Q: What does LDA give for a neutral missing tellurium atom (v(Te)) (next to 1 Hf and 2 Ti) in a sheet of Hf₂Se₂Te₄Ti (27-site supercell)?
A: The electron work function is 4.99 eV.

Q: What does vdW-DF-cx give for platinum substituting for palladium (Pt(Pd)) in PdSn₃Sr₂ (#69) (1 out of 4) (remark: doubtful: it includes the strain energy of another functional's geometry)?
A: The substitutional energy is -0.13 eV.

Q: What does PBEsol give for a neutral missing germanium atom (v(Ge)) (next to 6 Pt and 1 Ru) in Ge₄NiPt₄Ru (#38) (30-site supercell)?
A: The mean density of states in a window of roughly ±0.4 eV centred on EF is 0.524 states/eV per atom.

Task: estimate the HSE06 result for the (110) Mo₅W₄Zr surface (#123) (8.9 Å slab) (remark: doubtful: it includes the strain energy of another functional's geometry).
Answer: surface energy σ 3.17 J/m²

Q: What does HISS give for bismuth substituting for antimony (Bi(Sb)) (site 2 of 3) in SSb₃Te₂ (#164) (1 out of 18) (remark: doubtful: the k-points may have missed a band edge, or a crossing of bands)?
A: The theoretical E_gap (HOMO-LUMO) is 0.152 eV.

Task: estimate the MS0 result for NbTi (#221).
Answer: mean density of states in a window of roughly ±0.2 eV centred on EF 1.992 states/eV per atom and average Fermi velocity 3.877 10⁵ m/s

Task: estimate the PET-OMat-S (machine-learned potential) result for CrRh₈ (#139).
Answer: E_form -0.06 eV/atom

Q: What does rVV10 give for antimony substituting for hafnium (Sb(Hf)) in HfS₄V (#164) (1 out of 6)?
A: The substitutional energy is 4.95 eV.

Task: estimate the r²SCAN+D3(BJ)-ATM result for the (110) Ge₂RuW surface (#225) (6.5 Å slab).
Answer: theoretical E_gap 0.00 eV

Task: estimate the BLYP result for the (100) CoSi₂WZr surface (#119) (7.5 Å slab).
Answer: theoretical E_gap 0.00 eV

Q: What does MS0 give for the (110) CrTa₃ surface (#123) (8.9 Å slab)?
A: The electron work function is 4.62 eV.

Q: What does r²SCAN0 give for gallium substituting for aluminum (Ga(Al)) (site 2 of 2) in Al₄BaO₇ (#31) (12.5% Ga-doped)?
A: The theoretical widest gap in the density of states around EF is 6.899 eV and the theoretical E_gap (HOMO-LUMO) is 6.899 eV.

Q: What does PET-OMat-S (machine-learned potential) give for Ti3InAl2 (P4/mmm)?
A: The E_form is -0.33 eV/atom.

Task: estimate the r2SCAN result for silver substituting for cadmium (Ag(Cd)) (site 1 of 3) in Cd₃Mg₂S₆Zn (#156) (1 out of 12).
Answer: substitutional energy 2.29 eV

Q: What does HISS give for the (101̄0) Au₃Ga₆Sr₂ surface (#189) (6.8 Å slab)?
A: The theoretical E_gap is 0.00 eV.

Q: What does r2SCAN give for AuCs₃Rb₂Sb₂ (#166)?
A: The single-crystal elastic constant C33 is 38.79 GPa, the single-crystal elastic constant C44 is 4.08 GPa, the Poisson's ratio (Voigt–Reuss–Hill average) is 0.303, the longitudinal wave speed cL in a polycrystal is 2.280 km s⁻¹, the aggregate shear-wave velocity VS is 1.212 km s⁻¹ and the Debye temperature ΘD from the average sound velocity is 114.7 K.